monoclinic PtAl (No. 10)
functional: SG4
near-Fermi-level density of states (DOS, window half-width ≈ 0.4 eV): 0.349 states/eV per atom

triclinic Ag₄SnGe (No. 1)
functional: SOGGA11
near-Fermi-level density of states (DOS, window half-width ≈ 0.4 eV): 0.330 states/eV per atom

monoclinic BaYZn₄ (No. 12)
functional: SG4
near-Fermi-level density of states (DOS, window half-width ≈ 0.4 eV): 0.737 states/eV per atom

Sc3SiC (Pm-3m)
functional: DFT-HSE06
near-Fermi-level density of states (DOS, window half-width ≈ 0.4 eV): 0.373 states/eV per atom
frequency of the highest optical mode at Γ in the computed cell: 605.1 1/cm

orthorhombic Fe₂SnGe (No. 71)
functional: WC
near-Fermi-level density of states (DOS, window half-width ≈ 0.4 eV): 0.784 states/eV per atom

Sc3S4 (C2/m)
functional: HSE12s
near-Fermi-level density of states (DOS, window half-width ≈ 0.4 eV): 0.231 states/eV per atom

Pt2NiPdSi2 (P-4m2)
functional: HSEsol+SOC
near-Fermi-level density of states (DOS, window half-width ≈ 0.4 eV): 0.092 states/eV per atom
mixing enthalpy with respect to P4/nmm PtNiSi and P4/nmm PtPdSi: 17.92 meV per atom

monoclinic Mg₂LaGdSc₄Pt₄ (No. 12)
functional: DFT-r2SCAN
near-Fermi-level density of states (DOS, window half-width ≈ 0.4 eV): 0.734 states/eV per atom
spin polarization near the Fermi level: -1.02 %
frequency of the highest optical mode at Γ in the computed cell: 302.7 1/cm
largest local spin magnetic moment μ_spin: 7.235 μ_B
mixing enthalpy with respect to P3̄m1 MgLaSc₂Pt₂ and P3̄m1 MgGdSc₂Pt₂: 3.464 meV per atom

trigonal VTa₄MoC₆ (No. 164)
functional: MS-PBEl
near-Fermi-level density of states (DOS, window half-width ≈ 0.4 eV): 0.416 states/eV per atom

orthorhombic TaMoAu (No. 65)
functional: rSCAN
near-Fermi-level density of states (DOS, window half-width ≈ 0.4 eV): 0.628 states/eV per atom

rhombohedral ScAl₃ (No. 166), cell parameters taken from YAl₃
functional: DFT-PBEsol
near-Fermi-level density of states (DOS, window half-width ≈ 0.4 eV): 0.402 states/eV per atom

hexagonal MnP₂ (No. 191)
functional: r²SCAN+rVV10
remark: not the ground state
near-Fermi-level density of states (DOS, window half-width ≈ 0.4 eV): 0.586 states/eV per atom
largest local spin magnetic moment μ_spin: 4.139 μ_B

monoclinic W₂OF₈ (No. 12)
functional: MS2
near-Fermi-level density of states (DOS, window half-width ≈ 0.4 eV): 0.460 states/eV per atom

tetragonal MgHfZrIn₃ (No. 139)
functional: DFT-PBEsol
near-Fermi-level density of states (DOS, window half-width ≈ 0.4 eV): 0.548 states/eV per atom
frequency of the highest optical mode at Γ in the computed cell: 227.8 1/cm

monoclinic Nb₃CuRh₂ (No. 12)
functional: DFT-r2SCAN
near-Fermi-level density of states (DOS, window half-width ≈ 0.4 eV): 0.834 states/eV per atom
frequency of the highest optical mode at Γ in the computed cell: 258.1 1/cm
mixing enthalpy with respect to P2/m NbRh and P2/m NbCu: -3.074 meV per atom

hexagonal FeCo₅ (No. 189)
functional: DFT-PBEsol
near-Fermi-level density of states (DOS, window half-width ≈ 0.4 eV): 1.295 states/eV per atom
spin polarization near the Fermi level: -27.97 %
frequency of the highest optical mode at Γ in the computed cell: 273.4 1/cm
largest local spin magnetic moment μ_spin: 2.391 μ_B
mixing energy relative to Co and Fe in the P63/mmc structure: 37.25 meV per atom